one-shot HSE06 on r²SCAN+rVV10 orbitals and geometries predicts that a substrate-free HfO₂ film with a thickness of 6 cation layers, cut parallel to the (111) plane of the polar Pca21 crystal (polar axis c, with 1 × (OH⁻ added on the positive face and H⁺ added on the negative face), doped with 2 N for O and 1 O vacancy per 45 Å² cell, dopants in the outermost cation layer at the polarization's positive face) (remark: the same calculation in r2SCAN+rVV10 missed its lab check; includes a lasting rearrangement of the host; the doped film is only metastable with the dopants in the middle) has a segregation energy from the film's middle (negative if favorable) of -1.128 eV per N.

PBEsol on r²SCAN+rVV10 geometries gives a freestanding anatase-phase (I41/amd) TiO₂ nanosheet with (101) faces and 6 cation layers (2×1 cell, bare, doped with 1 N for O and 1 F for O per 39 Å² cell, dopants in the outermost cation layer) (remark: the same calculation in r2SCAN+rVV10 missed its lab check) a segregation energy from the film's middle (negative if favorable) of -0.376 eV per N.